SnSSe, 2D slab, uniaxial strain εyy = +0.75%, y in-plane and ⊥ shortest lattice vector; rev-vdW-DF2; computed Eg 0.71 eV